the gas-phase reaction WBr4 + NH3 → WBr3(NH2) + HBr was studied in transition-state theory on CCSD(T)//PBE0-D3(BJ) (remark: not checked against measurements; the barrier from the reactants' complex may be much higher), where its log10 of the rate per molecule in s⁻¹ at a co-reactant partial pressure of 100 Pa and 200 °C equals -3.1, its log10 of the rate per molecule in s⁻¹ at a co-reactant partial pressure of 100 Pa and 300 °C equals -1.9 and its log10 of the rate per molecule in s⁻¹ at a co-reactant partial pressure of 100 Pa and 400 °C equals -1.1.